At the PBE0-D3(BJ) on r²SCAN+rVV10 geometries level, one Ar atom in a-HfSiO4 (remark: not checked against measurements; a learned potential made the glass) shows a solution energy at the lowest site (from the free gas, negative if bound, median over 5 cells) of -0.19 eV.
At the rev-vdW-DF2 level, the reaction HBr* + O* → OH* + Br* on Si-terminated hexagonal MoSi2(10-11) (remark: not checked against measurements; the surface itself rearranges) shows a reaction energy (each species adsorbed separately) of -1.30 eV.
At the RPBE//rev-vdW-DF2 level, the reaction Cu(iPr-amd)* → Cu* + iPr-amd* on Al-terminated θ-CuAl2(001) precovered with 15.9 Al per nm² (1.83 nm² cell, iPr-amd: N,N'-diisopropylacetamidinate) (remark: the barrier may be too high, as the path starts above the reactants' lowest state; the saddle has no imaginary mode on a rigid slab) shows an activation barrier from the adsorbed reactant of 0.28 eV, an energy of the transition state relative to the gas-phase reactant of -2.86 eV and an energy of the transition state less that on the clean surface, both relative to the gas of -0.76 eV.
At the PBE0-D3(BJ)//ωB97X-D3(BJ) level, the gas-phase ion-pair formation e⁻ + Al(OAc)3 → Al(OAc)2⁺ + OAc⁻ + e⁻ (remark: not checked against measurements) shows a thermochemical threshold energy at 0 K of 8.17 eV.
According to r²SCAN+rVV10, dicobalt hexacarbonyl tert-butylacetylene adsorbed on Si(110), with one H on each top Si atom (coverage 0.60 per nm², intact) (remark: not checked against measurements) has an adsorption energy (negative if bound) of -0.67 eV.
At the ωB97M-V/SMD//B3LYP-D4 with 12 explicit outer waters level, [VO(O2)(OH)(H2O)2] = [VO(O2)(OH)2]⁻ + H2O + H⁺ in water (ligand, in any protonation state: peroxide) (remark: this method missed its lab check; the method's mean absolute error on like measurements is 1.6 log units) shows a pKa at 25 °C of 2.6 and a standard Gibbs energy of reaction at 25 °C of 14.8 kJ/mol.
At the harmonic transition-state theory on optB88-vdW//rev-vdW-DF2 level, the reaction W(CH3)3(CH)* → W(CH3)2(CH)* + CH3* on W(110) (remark: the same calculation in rev-vdW-DF2 missed its lab check on barriers) shows a log10 of the forward rate constant in s⁻¹ (200 °C) of 11.1, a log10 of the forward rate constant in s⁻¹ (300 °C) of 11.4, a log10 of the forward rate constant in s⁻¹ (400 °C) of 11.7 and a log10 of the backward rate constant in s⁻¹ (300 °C, per site at unit coverages) of 4.4.
At the r²SCAN-D4//ωB97X-D3(BJ) level, MoO2Br2 + SiH2Cl2 → MoO2BrCl + SiH2BrCl (gas-phase ligand exchange) (remark: not checked against measurements) shows an activation enthalpy at 298 K (from separated reactants, singlet path) of 103.9 kJ/mol.
At the rev-vdW-DF2 level, the reaction Sc(N(CH3)2)* → Sc* + N(CH3)2* on Al/Sc-terminated Al3Sc(111) (remark: this method missed its lab check) shows an activation barrier from the adsorbed reactant of 1.26 eV.
According to harmonic transition-state theory on optB88-vdW//rev-vdW-DF2, scission of surface-bound CH3NH2 into surface-bound CH3 and NH2 on Ru(10-11) (remark: the same calculation in rev-vdW-DF2 missed its lab check on barriers) has a log10 of the forward rate constant in s⁻¹ (200 °C) of -3.8, a log10 of the forward rate constant in s⁻¹ (300 °C) of -0.8, a log10 of the forward rate constant in s⁻¹ (400 °C) of 1.2, a log10 of the backward rate constant in s⁻¹ (300 °C, per site at unit coverages) of -7.6 and a log10 of the reaction probability per collision from the gas (300 °C) of -5.3.
According to harmonic transition-state theory on r²SCAN+rVV10//rev-vdW-DF2, the surface reaction Mo(H2O)(NH)(ads) → Mo(NH)(ads) + H2O(ads) on Mo/N-terminated β-Mo2N(001) (remark: the same calculation in rev-vdW-DF2 missed its lab check on barriers) has a log10 of the forward rate constant in s⁻¹ (200 °C) of 6.7, a log10 of the forward rate constant in s⁻¹ (300 °C) of 7.7 and a log10 of the forward rate constant in s⁻¹ (400 °C) of 8.4.
At the r²SCAN on r²SCAN+rVV10 geometries level, a surface Si atom (bonded to 3 Co and 2 Si, and to Cl and Zr of the adsorbate; 0.1 Å below the adsorbate-free surface's top heavy atom; one of 2 alike) beside reacted ZrCl4 (split into Cl3Zr (on Co and Si) and Cl (on Co and Si)) on clean CoSi2(111) surface with Si–Co–Si trilayer termination (coverage 0.91 per nm²) (remark: other products may be lower) shows a Bader charge of Si (ground state) of 0.66 e and a Bader charge of Si (with the core hole, counting its charge) of -0.24 e.
At the DD-r²SCAN level, a pair made of a H interstitial defect and Zn-site Na in zincite (ZnO) (in its lowest form at each charge) (remark: not checked against measurements) shows a relaxation volume (charge 0) of 8.9 Å³, a slope of the formation energy with tensile biaxial strain in the (001) plane (charge 0) of -89 meV/%, a slope of the formation energy with tensile strain under uniaxial stress along [100] (charge 0, minimum over orientations) of -31 meV/% and a slope of the formation energy with tensile strain under uniaxial stress along [100] (charge 0, maximum over orientations) of -21 meV/%.
According to transition-state theory on rev-vdW-DF2//r²SCAN+rVV10, the reaction SiH2Cl2(g) → SiHCl2* + H* (dissociative adsorption; SiHCl2 goes to the Ge atom and H to the Si atom) at the two atoms of one dimer (bare Si and bare Ge) on otherwise H-terminated Si(001)-(2×1) (2.36 nm² cell) (remark: r2SCAN+rVV10 missed its lab check on barriers) has a log10 of the rate of crossing the barrier in s⁻¹ (from the gas at 1 Torr, per free site, 400 °C) of 1.4, a log10 of the rate of crossing the barrier in s⁻¹ (from the gas at 1 Torr, per free site, 600 °C) of 1.4, a log10 of the rate of crossing the barrier in s⁻¹ (from the gas at 1 Torr, per free site, 800 °C) of 1.5, a log10 of the rate of crossing the barrier in s⁻¹ (from the gas at 1 Torr, per free site, 1000 °C) of 1.5, a log10 of the rate constant of crossing the barrier in s⁻¹ (from the adsorbed state, 400 °C) of 10.2 and a log10 of the rate constant of crossing the barrier in s⁻¹ (from the adsorbed state, 600 °C) of 10.6.
According to rev-vdW-DF2, *AlF3 → *AlF2 + *F over Mo(110) has a Al-F distance in the transition state (breaking bond) of 3.16 Å, a magnitude of the transition state's imaginary frequency (rigid slab) of 21 cm-1, a net Bader charge on the adsorbate in the transition state of -0.73 e and a zero-point correction to the forward barrier of -0.03 eV.
According to optB88-vdW//rev-vdW-DF2, the surface reaction cyclo[CH(O)CH2CH2CHCHCH2CH2CH](ads) → cyclo[CCH2CH2CH(O)CHCH2CH2CH](ads) + H(ads) on Rh(211) (remark: not checked against measurements) has a reaction energy (each species adsorbed separately) of -0.23 eV.
At the LC-ωPBE-D3(BJ)/SMD//B3LYP-D4 level, the aqueous cleavage of the Si-Ge bond of Si(OSiH3)2(GeH3)-GeH3 (a cluster model of SiGe under its native oxide) by HF (3 further explicit waters, etchant at 1 mol/L, associative path) (remark: this method missed its lab check) shows a Gibbs energy of the reactant complex relative to the separated reactants (25 °C) of 30.8 kJ/mol, a Gibbs energy of the first transition state relative to the separated reactants (Si-F forms and 2 H transfers, 25 °C) of 50.9 kJ/mol, a Gibbs energy of the first intermediate relative to the separated reactants (adduct, 25 °C) of 47.8 kJ/mol, a Gibbs energy of the second transition state relative to the separated reactants (Si-Ge breaks, 25 °C) of 76.6 kJ/mol, a Gibbs energy of the second intermediate relative to the separated reactants (with the bond broken and a new group on the center, 25 °C) of 48.3 kJ/mol and a Gibbs energy of the product complex relative to the separated reactants (25 °C) of -77.9 kJ/mol.
According to HISS, Cl on O's site in amorphous In-Ga-Zn oxide (In:Ga:Zn = 4:2:3) (at an O site originally bonded to Ga at 1.82 Å, Zn at 1.97 Å, Zn at 2.02 Å, In at 2.26 Å) (remark: a learned potential made the glass; not checked against measurements; one site in one model; includes a lasting rearrangement of the glass) has a transition level below conduction band (+1/-1) of -0.58 eV.
At the rev-vdW-DF2 level, SiCl2F* → SiCl2* + F* on Ni/Si-terminated NiSi(111) (remark: this method missed its lab check) shows an activation barrier from the adsorbed reactant of 0.64 eV.
At the DFT (r2SCAN) level, a freestanding (111) thin film (t = 1.72 nm) of ZrN in #225 (13 atomic layers, both faces Zr-terminated, 300 K, current along [10-1]) (remark: not checked against measurements; magnetic here, unlike the bulk, perhaps spuriously; functionals differ widely on its moments) shows a ballistic conductance per width (Fermi level shifted by -0.2 eV) of 12.6 G₀/nm, a ballistic conductance per width (Fermi level shifted by -0.1 eV) of 13.2 G₀/nm, a ballistic conductance per width (Fermi level shifted by +0.1 eV) of 13.8 G₀/nm and a ballistic conductance per width (Fermi level shifted by +0.2 eV) of 14.6 G₀/nm.
According to hybrid DFT (HSE06), interstitial H atom in the vicinity of the a-HfO2/a-InGaZnO4 interface (5.6 Å into the amorphous HfO2 from interface 2, bonded to 1 O at charge +1, bonded to 2 Hf at charge -1) (remark: one site in one model) has a net spin moment (charge state +1) of 0.00 μB, a length of the H atom's shortest bond, to O (charge state +1) of 0.976 Å and an intrinsic atomic orbital (IAO) charge of the H atom (charge state +1) of 0.37 e.
According to DFT (r2SCAN), Al in #225 (under a constant hydrostatic pressure of 4 GPa, in tension along [100], other stresses relaxed, stress and strain counted from the hydrostatic state) has a true tensile stress (at 1% tensile strain) of 1.18 GPa, a true tensile stress (at 2.5% tensile strain) of 2.89 GPa, a true tensile stress (at 5% tensile strain) of 5.53 GPa, a true tensile stress (at 7.5% tensile strain) of 7.96 GPa, a true tensile stress (at 10% tensile strain) of 10.2 GPa and a true tensile stress (at 12.5% tensile strain) of 12.1 GPa.
According to PBEsol ΔSCF on r²SCAN+rVV10 geometries, a surface Hf atom (bonded to 3 O and 4 F, and to O of the adsorbate; 2.2 Å below the adsorbate-free surface's top heavy atom) beside intact adsorbed RuO4 on monoclinic HfO2 (-111) surface after fluorination (18.3 × 10¹⁴ F atoms/cm²) (coverage 0.76 per nm²) (remark: its lab check passed, but had no case like this; the surface is metastable, as it has a lower form; a bond of the surface opens; less sure for a transition metal in a compound) has a core-level Hf 4f7/2 binding-energy shift (relative to the substrate's own line) of 0.98 eV.
At the r²SCAN-D4//ωB97X-D3(BJ) level, the gas-phase dissociative ionization e⁻ + Si(OMe)3(O2CH) → Si(OMe)2(O2CH)⁺ + OCH3 + 2 e⁻ (remark: not checked against measurements) shows a thermochemical threshold energy at 0 K of 10.80 eV.
According to transition-state theory on r²SCAN+rVV10, the reaction [CHO2]* + Ru(tmm)(CO)3 → [CHO2]Ru(tmm)(CO)2* + CO (Ru(tmm)(CO)3 = tricarbonyl(trimethylenemethane)ruthenium) at a full inhibitor layer of HCOOH (bound by HCOOH → CHO2* + ½ H2; 5.6 per nm²), less one molecule per cell, on bare TiN(100) (1.78 nm² cell, gas at 10 Pa) (remark: not checked against measurements; with estimated vibrations) has a log10 of the net rate per site in s⁻¹, ignoring competing reactions (150 °C) of -13.6, a log10 of the net rate per site in s⁻¹, ignoring competing reactions (250 °C) of -11.4 and a log10 of the net rate per site in s⁻¹, ignoring competing reactions (350 °C) of -9.9.
At the LAK on r²SCAN geometries level, an O atom (bonded to 2 In and 1 Zn; 3.83 Å from the defect) at an O vacancy (charge +2; the missing O was bonded to 3 In; nearest metals In at 1.9 Å, In at 2.2 Å, In at 2.6 Å, In at 3.5 Å and In at 3.7 Å) in amorphous In-Ga-Zn oxide (In:Ga:Zn = 10:1:1) (remark: such values missed their lab check; a learned potential made the glass; the structure isn't a minimum in HSE06; includes a lasting rearrangement of the glass) shows a quadrupole coupling C_Q of ¹⁷O of 4.64 MHz.
According to ωB97M-V/SMD//B3LYP-D4 with no outer waters, the [Cd(H2O)7]2+ cation in aqueous media (capped trigonal prismatic, singlet) has an intrinsic atomic orbital charge on Cd of 1.61 e, a mean intrinsic atomic orbital charge per water ligand of 0.06 e and an intrinsic atomic orbital charge on the most positive H of 0.429 e.
At the r²SCAN ΔSCF level, Si on In's site in CuAu-I ordered InGaAs2 in P-4m2 (In and Ga in alternate (001) planes (the real alloy is mostly random), charge +1, atom: Si with 4 As at 2.41 Å, part of the defect) (remark: such values missed their lab check; one k-point can split like atoms by about 0.3 eV; the frozen core may make Si's shifts 10 to 20% too large) shows a core-level Si 2p binding-energy shift (relative to Si on Ga's site at charge +1) of -0.09 eV, an initial-state part of the Si 2p shift (relative to Si on Ga's site at charge +1) of -0.08 eV and a final-state (screening) part of the Si 2p shift (relative to Si on Ga's site at charge +1) of -0.01 eV.
At the hybrid DFT (HSE06) level, Zr-site As in zircon-type ZrSiO4 (remark: a further charge may be stable; this method missed its lab check) shows a highest stable charge of 1 e and a lowest stable charge of -1 e.
According to DFT (r2SCAN), Ge replacing Ti at a stacking fault with (001) fault plane in TiSi2 in #70 (with a shift of 1/4[110], axes b < a < c) has a Bader charge of Ge (on the site nearest the fault plane) of -0.17 e, a distance from Ge to its nearest atom (on the site nearest the fault plane) of 2.502 Å, a Bader charge of Ge (far from the fault) of -0.09 e, a distance from Ge to its nearest atom (far from the fault) of 2.521 Å and a relaxation volume (far from the fault) of 6.2 Å³.
At the hybrid DFT (HSE06) level, a pair made of N-site C and Si-site B in beta-Si3N4 in #176 (in its lowest form at each charge) (remark: not checked against measurements) shows a transition level above valence band (+1/0) of 1.14 eV, a pressure coefficient of the transition level's height above the valence band (+1/0) of -21 meV/GPa and a pressure coefficient of the transition level's depth below the conduction band (+1/0) of 35 meV/GPa.
According to DFT (r2SCAN), vacancy-assisted Ru migration in NbC in #225 (on C's site, paired with a vacancy of C, rich limits set by the pure elements or spontaneous vacancies, ignoring other compounds) (remark: this method missed its lab check; diffusion in real samples may be far faster) has an activation energy of diffusion with equilibrium vacancies (Nb-rich) of 2.45 eV and an activation energy of diffusion with equilibrium vacancies (C-rich) of 2.51 eV.